Calculated properties

| crystal | space group | case | functional | remark | result |
|---|---|---|---|---|---|
| 3C-SiC | F-43m | C on Si's site next to interstitial H, in its lowest form at each charge | HSE06 | not checked against measurements | ΔV_rel (q = +1, E_F = E_V) -3.7 Å^3; defect relaxation volume in charge state +1 at E_F = E_CBM -4.1 Å^3; gradient of formation energy against tensile biaxial strain, (001) plane, charge +1, p-type limit (E_F at VBM) 71 meV/%; strain derivative of the defect formation energy for uniaxial stress along [110] (tensile strain positive), charge state +1, E_F at the VBM, minimum over defect orientations -41 meV/%; maximum strain derivative of the defect formation energy over orientations, uniaxial tension along [110], charge state +1, Fermi level at the VBM 116 meV/% |
| the gas-phase reaction AlH2Et → AlH3 + C2H4 | - | - | ωB97M(2)//PBE0-D3(BJ) | not checked against measurements | reaction enthalpy change, ΔH_rxn (298 K) 120.1 kJ/mol |
| free-standing HfO2 slab (parent phase: monoclinic P21/c, orientation: (011), cation layers: 12) | - | clean surface | r²SCAN+rVV10 | not checked against measurements | cation layer 1 effective coordination number (layers numbered from the surface, mean of top and bottom) 5.3; cation layer 2 effective coordination number (layers numbered from the surface, mean of top and bottom) 6.4; cation layer 3 effective coordination number (layers numbered from the surface, mean of top and bottom) 6.8; cation layer 4 effective coordination number (layers numbered from the surface, mean of top and bottom) 6.8; cation layer 5 effective coordination number (layers numbered from the surface, mean of top and bottom) 6.8; cation layer 6 effective coordination number (layers numbered from the surface, mean of top and bottom) 6.8 |
| zinc blende boron phosphide | - | Sn-for-P substitution, q = -1, without phonon-carrier scattering | PBEsol (partly with r²SCAN force constants) + T-matrix and Boltzmann transport | the same calculation in r2SCAN missed its lab check on dopants that give free carriers | defect concentration at which κ_latt(300 K) is 10% below its defect-free value 9.8e+17 per cm³; defect concentration at which κ_latt(300 K) is 50% below its defect-free value 2.7e+19 per cm³ |
| gaseous GaMe(OMe) | - | name: methoxo(methyl)gallium | ωB97X-D3(BJ) | - | Hirshfeld partial charge on gallium 0.39 e; net Hirshfeld charge on the Me ligand -0.12 e; methoxo ligand charge (Hirshfeld) -0.28 e; Hirshfeld spin density on Ga 0.69; Hirshfeld spin population on the methyl ligand 0.20; Hirshfeld spin population on the methoxy ligand 0.11 |
| bare NiSi (010) substrate (Pnma axes, b < a, c) | - | surface Si atom (bonded to 6 Ni, and to Si of the adsorbate; 1.4 Å below the adsorbate-free surface's top heavy atom) beside reacted SiH2 (split into SiH (on Ni and Si) and H (on Ni)), surface concentration Γ = 0.89 nm⁻² | r²SCAN ΔSCF on r²SCAN+rVV10 geometries | its lab check passed, but had no case like this; the thin slab distorts; the surface is metastable, as it has a lower form; other products may be lower | Fermi-referenced Si 2p3/2 XPS binding energy calibrated to a single measured peak 99.43 eV; ΔE_B(Si 2p3/2) relative to the substrate line -0.14 eV; Si 2p3/2 core-level shift excluding final-state screening, relative to the same line of the substrate -0.17 eV; final-state (screening) contribution to the Si 2p3/2 binding energy shift from the substrate line 0.03 eV |
| N at the Ru(0001)/Ti(0001) coincidence interface | - | one solute atom per 1.01 nm², with Ti strained 2.2% and 2.2% to fit a 16:13 surface-cell match at 13.9° rotation | r2SCAN | not checked against measurements; an idealized interface, with no sites tried inside the Ti | energy change on moving the solute from an interstitial site in bulk Ru to the most stable segregation site -3.92 eV |
| aqueous reaction H2O2 + H16Si10 (SMILES [SiH2]1[SiH]2[SiH2][SiH]3[SiH2][SiH]1[SiH2][SiH]([SiH2]2)[SiH2]3) → H2O + H16OSi10 (SMILES O1[SiH2][SiH]2[SiH2][SiH]3[SiH2][SiH]1[SiH2][SiH]([SiH2]2)[SiH2]3) | - | 1 M undissociated species in pure water, implicit solvent only | ωB97M-V/C-PCM//B3LYP-D4 | checked against only a few measurements | change in Gibbs energy on reaction at 25 °C -465.5 kJ/mol |
| Cl atom elimination from HfCl3Br upon gas-phase electron capture to leave the HfCl2Br⁻ anion | - | - | ωB97M-V//ωB97X-D3(BJ) | not checked against measurements | thermochemical reaction threshold ΔE(0 K) 3.86 eV |
| AlN (aluminum nitride) | - | Sn-for-Al substitution, M_tot = 0 μ_B at q = +1, M_tot = 1 μ_B at q = 0 | DD-r²SCAN | one charge is never the lowest (negative U) | ΔQ (+1/0) 2.50 amu^½ Å; peak atomic displacement for the +1/0 charge-state pair 0.18 Å |
| SiO2 on Si0.5Ge0.5(001) strained to Si | - | Si dangling bond (backed by two Si and one Ge, a centre of the Pb family) near the interface, 0.9 Å into the Si0.5Ge0.5 from interface 1, total charge 0, reaction: Si• + H2 → Si-H + H | LC-ωPBE | one path at one site in one model; the released atom ends up bonded, not free; the reactants have a lower arrangement; the same calculation in HSE06 missed its lab check | energy barrier from the initial state to the transition state 0.99 eV |
| gaseous MoCl3(PMe3)⁻ | - | quintet, anion of: trichloro(trimethylphosphine)molybdenum | B2GP-PLYP-D3(BJ)//ωB97X-D3(BJ) | - | electronic energy of the S = 0 state relative to the S = 2 state 0.37 eV; ΔE(quintet → triplet) excluding zero-point energy 0.57 eV |
| a-In–Ga–Zn–O with cation ratio In:Ga:Zn = 2:1:1 | - | O atom (bonded to 2 In and 1 Zn; 3.59 Å from the defect) at interstitial H (charge +1; as a hydroxyl; nearest metals Zn at 2.3 Å, Ga at 2.4 Å, Zn at 2.9 Å, Zn at 3.0 Å and In at 3.0 Å) | r2SCAN | such values missed their lab check; a learned potential made the glass; the structure isn't a minimum in HSE06 | C_Q(¹⁷O) 3.71 MHz; EFG tensor asymmetry 0.15 |
| gaseous WH2Cl3⁻ | - | triplet, anion of: trichlorodihydridotungsten | ωB97M-V//ωB97X-D3(BJ) | the singlet is spin-contaminated, so the true gap is probably about twice this | triplet-to-singlet electronic energy change 0.31 eV |
| subsurface interstitial O under the Ni-terminated δ-Ni2Si(100) surface | - | axes b < a < c, the most weakly bound atom of an adsorbed layer of 9.6 O atoms/nm² (5 per cell), with the others left on the surface, most stable site up to 2.15 Å deep | rev-vdW-DF2 | a host atom moved far off its site; metastable, as a structure with a displaced host atom lies lower | frozen-host frequency of the lowest-lying of the three vibrational modes of the oxygen atom 261 cm⁻¹; frequency ν of the second stiffest of the three localized O modes with the host held fixed 472 cm⁻¹; vibrational wavenumber of O in the frozen host (highest of its three modes) 651 cm⁻¹ |
| Mo(110), with half a layer of O in threefold hollows (2×1) | - | O atom (in C5O5W; bonded to C; O-C 1.13 Å) of reacted W(CO)6 (split into C5O5W (on Mo and O) and CO (on Mo)), coverage 0.89 per nm² | r²SCAN ΔSCF on r²SCAN+rVV10 geometries | its lab check passed, but had no case like this; other products may be lower | Fermi-referenced O 1s XPS binding energy calibrated to a single measured peak 533.03 eV |